Calculated properties

compound, space group, case, method, remark, result
ScCu2, I4/mmm, r2SCAN structure, LAK + Boltzmann transport with a constant relaxation time, the same calculation in r2SCAN missed its lab check on Hall coefficients for a constant mean free path, ordinary weak-field Hall coefficient at 295 K (negative if electron-like) (field along a) -2.70 ×10⁻¹⁰ m³/C; ordinary weak-field Hall coefficient at 295 K (negative if electron-like) (field along c) 1.40 ×10⁻¹⁰ m³/C; ordinary weak-field Hall coefficient at 295 K (negative if electron-like) (averaged over directions) -1.33 ×10⁻¹⁰ m³/C
Al2SrSi2, P-3m1, crystal structure from r2SCAN, PBEsol + Boltzmann transport with a constant mean free path, the same calculation in r2SCAN missed its lab check; the mean Hall coefficient's sign depends on the scattering that is assumed; so anisotropic that a polycrystal's value can lie far from the mean, ordinary weak-field Hall coefficient at 295 K (negative if electron-like) (field along a) -3.35 ×10⁻¹⁰ m³/C; ordinary weak-field Hall coefficient at 295 K (negative if electron-like) (field along c) -11.3 ×10⁻¹⁰ m³/C; ordinary weak-field Hall coefficient at 295 K (negative if electron-like) (averaged over directions) -6.00 ×10⁻¹⁰ m³/C
YHg, Pm-3m, r2SCAN structure, PBEsol + Boltzmann transport with a constant mean free path, the same calculation in r2SCAN missed its lab check; the mean Hall coefficient's sign depends on the scattering that is assumed, ordinary weak-field Hall coefficient at 295 K (negative if electron-like) 0.784 ×10⁻¹⁰ m³/C
ThCr2Si2-type Rh2BaAs2, -, crystal structure from r2SCAN, r²SCAN with spin–orbit coupling + Boltzmann transport with a constant mean free path, the same calculation in r2SCAN missed its lab check; the mean Hall coefficient's sign depends on the scattering that is assumed, ordinary weak-field Hall coefficient at 295 K (negative if electron-like) (field along a) -0.451 ×10⁻¹⁰ m³/C; ordinary weak-field Hall coefficient at 295 K (negative if electron-like) (field along c) -0.884 ×10⁻¹⁰ m³/C; ordinary weak-field Hall coefficient at 295 K (negative if electron-like) (averaged over directions) -0.596 ×10⁻¹⁰ m³/C
Ca3Pb, Pm-3m, r2SCAN structure, PBEsol + Boltzmann transport with a constant mean free path, "the same calculation in r2SCAN missed its lab check; it has a gap, or nearly one, in some functional, so may be no metal; the lattice has imaginary phonons at 295 K in one or more functionals", ordinary weak-field Hall coefficient at 295 K (negative if electron-like) 25.9 ×10⁻¹⁰ m³/C
SrCu2As2, I4/mmm, r2SCAN structure, LAK + Boltzmann transport with a constant mean free path, the same calculation in r2SCAN missed its lab check, ordinary weak-field Hall coefficient at 295 K (negative if electron-like) (field along a) 6.25 ×10⁻¹⁰ m³/C; ordinary weak-field Hall coefficient at 295 K (negative if electron-like) (field along c) -0.102 ×10⁻¹⁰ m³/C; ordinary weak-field Hall coefficient at 295 K (negative if electron-like) (averaged over directions) 4.13 ×10⁻¹⁰ m³/C
Nb7BaO9, P4/mmm, crystal structure from r2SCAN, HSE06 + Boltzmann transport with a constant relaxation time, the same calculation in r2SCAN missed its lab check on Hall coefficients for a constant mean free path; so anisotropic that a polycrystal's value can lie far from the mean, ordinary weak-field Hall coefficient at 295 K (negative if electron-like) (field along a) -6.45 ×10⁻¹⁰ m³/C; ordinary weak-field Hall coefficient at 295 K (negative if electron-like) (field along c) -2.47 ×10⁻¹⁰ m³/C; ordinary weak-field Hall coefficient at 295 K (negative if electron-like) (averaged over directions) -5.12 ×10⁻¹⁰ m³/C
hexagonal barium titanium selenide, -, crystal structure from r2SCAN, PBEsol + Boltzmann transport with a constant mean free path, "the same calculation in r2SCAN missed its lab check; without dispersion, so weakly bound layers or chains may lie too far apart; so anisotropic that a polycrystal's value can lie far from the mean", ordinary weak-field Hall coefficient at 295 K (negative if electron-like) (field along a) 3.72 ×10⁻¹⁰ m³/C; ordinary weak-field Hall coefficient at 295 K (negative if electron-like) (field along c) 106 ×10⁻¹⁰ m³/C; ordinary weak-field Hall coefficient at 295 K (negative if electron-like) (averaged over directions) 37.7 ×10⁻¹⁰ m³/C
CuHf2Ge4, Cmcm, "r²SCAN geometry, c < a < b setting", LAK + Boltzmann transport with a constant mean free path, the same calculation in r2SCAN missed its lab check; a component's sign depends on the scattering that is assumed; so anisotropic that a polycrystal's value can lie far from the mean, ordinary weak-field Hall coefficient at 295 K (negative if electron-like) (field along a) 12.6 ×10⁻¹⁰ m³/C; ordinary weak-field Hall coefficient at 295 K (negative if electron-like) (field along b) 2.19 ×10⁻¹⁰ m³/C; ordinary weak-field Hall coefficient at 295 K (negative if electron-like) (field along c) 12.1 ×10⁻¹⁰ m³/C; ordinary weak-field Hall coefficient at 295 K (negative if electron-like) (averaged over directions) 8.99 ×10⁻¹⁰ m³/C
GaMo2C MAX phase, -, crystal structure from r2SCAN, HSE06 + Boltzmann transport with a constant relaxation time, the same calculation in r2SCAN missed its lab check on Hall coefficients for a constant mean free path; the mean Hall coefficient's sign depends on the scattering that is assumed; so anisotropic that a polycrystal's value can lie far from the mean, ordinary weak-field Hall coefficient at 295 K (negative if electron-like) (field along a) -0.442 ×10⁻¹⁰ m³/C; ordinary weak-field Hall coefficient at 295 K (negative if electron-like) (field along c) 0.345 ×10⁻¹⁰ m³/C; ordinary weak-field Hall coefficient at 295 K (negative if electron-like) (averaged over directions) -0.180 ×10⁻¹⁰ m³/C
bcc tantalum, -, -, r²SCAN + Boltzmann transport with electron-phonon scattering, this method missed its lab check on Hall coefficients for a constant mean free path, ordinary weak-field Hall coefficient at 295 K (negative if electron-like) 1.01 ×10⁻¹⁰ m³/C; phonon-limited Hall mobility at 295 K 7.2 cm²/(V s)
Th3P4-type La3Te4, -, crystal structure from r2SCAN, r²SCAN with spin–orbit coupling + Boltzmann transport with a constant mean free path, "the same calculation in r2SCAN missed its lab check; without dispersion, so weakly bound layers or chains may lie too far apart", ordinary weak-field Hall coefficient at 295 K (negative if electron-like) -13.2 ×10⁻¹⁰ m³/C
CsCl-type AlPd, -, -, RPBE + Boltzmann transport with electron-phonon scattering, the same calculation in r2SCAN missed its lab check on Hall coefficients for a constant mean free path, ordinary weak-field Hall coefficient at 295 K (negative if electron-like) 0.270 ×10⁻¹⁰ m³/C; phonon-limited Hall mobility at 295 K 3.2 cm²/(V s)
AlNi2Lu2, Immm, "r2SCAN-relaxed structure, a < b < c", r²SCAN + Boltzmann transport with a constant mean free path, "this method missed its lab check; the bands' parts of the mean Hall coefficient nearly cancel, so unequal scattering could change even its sign; so anisotropic that a polycrystal's value can lie far from the mean", ordinary weak-field Hall coefficient at 295 K (negative if electron-like) (field along a) -3.81 ×10⁻¹⁰ m³/C; ordinary weak-field Hall coefficient at 295 K (negative if electron-like) (field along b) 2.65 ×10⁻¹⁰ m³/C; ordinary weak-field Hall coefficient at 295 K (negative if electron-like) (field along c) 1.88 ×10⁻¹⁰ m³/C; ordinary weak-field Hall coefficient at 295 K (negative if electron-like) (averaged over directions) 0.240 ×10⁻¹⁰ m³/C
Zr2Al3, Fdd2, "r2SCAN structure, axes c < a < b", r²SCAN with spin–orbit coupling + Boltzmann transport with a constant relaxation time, the same calculation in r2SCAN missed its lab check on Hall coefficients for a constant mean free path; so anisotropic that a polycrystal's value can lie far from the mean, ordinary weak-field Hall coefficient at 295 K (negative if electron-like) (field along a) 3.74 ×10⁻¹⁰ m³/C; ordinary weak-field Hall coefficient at 295 K (negative if electron-like) (field along b) 3.06 ×10⁻¹⁰ m³/C; ordinary weak-field Hall coefficient at 295 K (negative if electron-like) (field along c) 5.04 ×10⁻¹⁰ m³/C; ordinary weak-field Hall coefficient at 295 K (negative if electron-like) (averaged over directions) 3.95 ×10⁻¹⁰ m³/C
FeB-type TiSi, Pnma, "r2SCAN structure, axes b < c < a", r²SCAN + Boltzmann transport with a constant mean free path, "this method missed its lab check; a component's sign depends on the scattering that is assumed; the bands' parts of the mean Hall coefficient nearly cancel, so unequal scattering could change even its sign", ordinary weak-field Hall coefficient at 295 K (negative if electron-like) (field along a) -7.99 ×10⁻¹⁰ m³/C; ordinary weak-field Hall coefficient at 295 K (negative if electron-like) (field along b) -21.8 ×10⁻¹⁰ m³/C; ordinary weak-field Hall coefficient at 295 K (negative if electron-like) (field along c) 1.99 ×10⁻¹⁰ m³/C; ordinary weak-field Hall coefficient at 295 K (negative if electron-like) (averaged over directions) -9.28 ×10⁻¹⁰ m³/C
Pd2YSi2, I4/mmm, crystal structure from r2SCAN, r²SCAN with spin–orbit coupling + Boltzmann transport with a constant mean free path, the same calculation in r2SCAN missed its lab check, ordinary weak-field Hall coefficient at 295 K (negative if electron-like) (field along a) 1.29 ×10⁻¹⁰ m³/C; ordinary weak-field Hall coefficient at 295 K (negative if electron-like) (field along c) -1.03 ×10⁻¹⁰ m³/C; ordinary weak-field Hall coefficient at 295 K (negative if electron-like) (averaged over directions) 0.520 ×10⁻¹⁰ m³/C
lutetium tetraboride (LuB4), P4/mbm, crystal structure from r2SCAN, r²SCAN with spin–orbit coupling + Boltzmann transport with a constant mean free path, the same calculation in r2SCAN missed its lab check; so anisotropic that a polycrystal's value can lie far from the mean, ordinary weak-field Hall coefficient at 295 K (negative if electron-like) (field along a) -1.68 ×10⁻¹⁰ m³/C; ordinary weak-field Hall coefficient at 295 K (negative if electron-like) (field along c) -11.5 ×10⁻¹⁰ m³/C; ordinary weak-field Hall coefficient at 295 K (negative if electron-like) (averaged over directions) -4.93 ×10⁻¹⁰ m³/C
OsZrGe, P-62m, crystal structure from r2SCAN, r²SCAN + Boltzmann transport with a constant mean free path, this method missed its lab check; a component's sign depends on the scattering that is assumed; so anisotropic that a polycrystal's value can lie far from the mean, ordinary weak-field Hall coefficient at 295 K (negative if electron-like) (field along a) -1.18 ×10⁻¹⁰ m³/C; ordinary weak-field Hall coefficient at 295 K (negative if electron-like) (field along c) -15.0 ×10⁻¹⁰ m³/C; ordinary weak-field Hall coefficient at 295 K (negative if electron-like) (averaged over directions) -5.80 ×10⁻¹⁰ m³/C
Ag4SrSb2, R-3m, crystal structure from r2SCAN, PBEsol + Boltzmann transport with a constant mean free path, the same calculation in r2SCAN missed its lab check; the mean Hall coefficient's sign depends on the scattering that is assumed, ordinary weak-field Hall coefficient at 295 K (negative if electron-like) (field along a) -25.3 ×10⁻¹⁰ m³/C; ordinary weak-field Hall coefficient at 295 K (negative if electron-like) (field along c) 16.7 ×10⁻¹⁰ m³/C; ordinary weak-field Hall coefficient at 295 K (negative if electron-like) (averaged over directions) -11.3 ×10⁻¹⁰ m³/C
Zr7As4, C2/m, r2SCAN-optimized geometry with lattice parameters b < c < a, r²SCAN with spin–orbit coupling + Boltzmann transport with a constant mean free path, the same calculation in r2SCAN missed its lab check; a component's sign depends on the scattering that is assumed; so anisotropic that a polycrystal's value can lie far from the mean, ordinary weak-field Hall coefficient at 295 K (negative if electron-like) (averaged over directions) 1.87 ×10⁻¹⁰ m³/C
Rh3La7, P6_3mc, crystal structure from r2SCAN, LAK + Boltzmann transport with a constant relaxation time, the same calculation in r2SCAN missed its lab check on Hall coefficients for a constant mean free path, ordinary weak-field Hall coefficient at 295 K (negative if electron-like) (field along a) 3.57 ×10⁻¹⁰ m³/C; ordinary weak-field Hall coefficient at 295 K (negative if electron-like) (field along c) -1.07 ×10⁻¹⁰ m³/C; ordinary weak-field Hall coefficient at 295 K (negative if electron-like) (averaged over directions) 2.02 ×10⁻¹⁰ m³/C
TaRuP, Pnma, "r2SCAN structure, axes b < a < c", r²SCAN + Boltzmann transport with a constant relaxation time, this method missed its lab check on Hall coefficients for a constant mean free path; a component's sign depends on the scattering that is assumed; so anisotropic that a polycrystal's value can lie far from the mean, ordinary weak-field Hall coefficient at 295 K (negative if electron-like) (field along a) -0.108 ×10⁻¹⁰ m³/C; ordinary weak-field Hall coefficient at 295 K (negative if electron-like) (field along b) -9.78 ×10⁻¹⁰ m³/C; ordinary weak-field Hall coefficient at 295 K (negative if electron-like) (field along c) -13.6 ×10⁻¹⁰ m³/C; ordinary weak-field Hall coefficient at 295 K (negative if electron-like) (averaged over directions) -7.84 ×10⁻¹⁰ m³/C
orthorhombic Pt3Si, -, "r²SCAN geometry, c < a < b setting", r²SCAN + Boltzmann transport with a constant relaxation time, this method missed its lab check on Hall coefficients for a constant mean free path; a component's sign depends on the scattering that is assumed, ordinary weak-field Hall coefficient at 295 K (negative if electron-like) (field along a) 9.74 ×10⁻¹⁰ m³/C; ordinary weak-field Hall coefficient at 295 K (negative if electron-like) (field along b) 1.69 ×10⁻¹⁰ m³/C; ordinary weak-field Hall coefficient at 295 K (negative if electron-like) (field along c) 12.1 ×10⁻¹⁰ m³/C; ordinary weak-field Hall coefficient at 295 K (negative if electron-like) (averaged over directions) 7.84 ×10⁻¹⁰ m³/C
PtSrGe, P2_13, crystal structure from r2SCAN, LAK + Boltzmann transport with a constant relaxation time, the same calculation in r2SCAN missed its lab check on Hall coefficients for a constant mean free path, ordinary weak-field Hall coefficient at 295 K (negative if electron-like) 12.5 ×10⁻¹⁰ m³/C
Au5Ca, F-43m, crystal structure from r2SCAN, PBEsol + Boltzmann transport with a constant relaxation time, the same calculation in r2SCAN missed its lab check on Hall coefficients for a constant mean free path, ordinary weak-field Hall coefficient at 295 K (negative if electron-like) -4.92 ×10⁻¹⁰ m³/C
PbCdNa2, F-43m, crystal structure from r2SCAN, r²SCAN with spin–orbit coupling + Boltzmann transport with a constant relaxation time, the same calculation in r2SCAN missed its lab check on Hall coefficients for a constant mean free path, ordinary weak-field Hall coefficient at 295 K (negative if electron-like) -65.2 ×10⁻¹⁰ m³/C
Al3Zr3C5, P6_3/mmc, crystal structure from r2SCAN, r²SCAN with spin–orbit coupling + Boltzmann transport with a constant relaxation time, "the same calculation in r2SCAN missed its lab check on Hall coefficients for a constant mean free path; so anisotropic that a polycrystal's value can lie far from the mean; numerically unsure, as it hardly conducts in one direction", ordinary weak-field Hall coefficient at 295 K (negative if electron-like) (field along a) -6.55 ×10⁻¹⁰ m³/C; ordinary weak-field Hall coefficient at 295 K (negative if electron-like) (field along c) -5.17 ×10⁻¹⁰ m³/C; ordinary weak-field Hall coefficient at 295 K (negative if electron-like) (averaged over directions) -6.09 ×10⁻¹⁰ m³/C
GaNi2Y2, Immm, "r2SCAN-relaxed structure, a < b < c", r²SCAN + Boltzmann transport with a constant mean free path, this method missed its lab check; a component's sign depends on the scattering that is assumed; so anisotropic that a polycrystal's value can lie far from the mean, ordinary weak-field Hall coefficient at 295 K (negative if electron-like) (field along a) 0.188 ×10⁻¹⁰ m³/C; ordinary weak-field Hall coefficient at 295 K (negative if electron-like) (field along b) 3.47 ×10⁻¹⁰ m³/C; ordinary weak-field Hall coefficient at 295 K (negative if electron-like) (field along c) 4.66 ×10⁻¹⁰ m³/C; ordinary weak-field Hall coefficient at 295 K (negative if electron-like) (averaged over directions) 2.77 ×10⁻¹⁰ m³/C
Pd2Ca3, R-3, crystal structure from r2SCAN, HSE06 + Boltzmann transport with a constant relaxation time, the same calculation in r2SCAN missed its lab check on Hall coefficients for a constant mean free path; a component's sign depends on the scattering that is assumed, ordinary weak-field Hall coefficient at 295 K (negative if electron-like) (field along a) -5.29 ×10⁻¹⁰ m³/C; ordinary weak-field Hall coefficient at 295 K (negative if electron-like) (field along c) -13.2 ×10⁻¹⁰ m³/C; ordinary weak-field Hall coefficient at 295 K (negative if electron-like) (averaged over directions) -7.92 ×10⁻¹⁰ m³/C
CaRhIn4, Pmma, "r2SCAN structure, axes b < c < a", LAK + Boltzmann transport with a constant mean free path, the same calculation in r2SCAN missed its lab check, ordinary weak-field Hall coefficient at 295 K (negative if electron-like) (field along a) 7.24 ×10⁻¹⁰ m³/C; ordinary weak-field Hall coefficient at 295 K (negative if electron-like) (field along b) 3.30 ×10⁻¹⁰ m³/C; ordinary weak-field Hall coefficient at 295 K (negative if electron-like) (field along c) 9.54 ×10⁻¹⁰ m³/C; ordinary weak-field Hall coefficient at 295 K (negative if electron-like) (averaged over directions) 6.69 ×10⁻¹⁰ m³/C
Ni2MgP, Pnma, "r2SCAN-relaxed structure, c < b < a", LAK + Boltzmann transport with a constant mean free path, the same calculation in r2SCAN missed its lab check; a component's sign depends on the scattering that is assumed; so anisotropic that a polycrystal's value can lie far from the mean, ordinary weak-field Hall coefficient at 295 K (negative if electron-like) (field along a) 0.949 ×10⁻¹⁰ m³/C; ordinary weak-field Hall coefficient at 295 K (negative if electron-like) (field along b) 2.49 ×10⁻¹⁰ m³/C; ordinary weak-field Hall coefficient at 295 K (negative if electron-like) (field along c) -3.50 ×10⁻¹⁰ m³/C; ordinary weak-field Hall coefficient at 295 K (negative if electron-like) (averaged over directions) -0.018 ×10⁻¹⁰ m³/C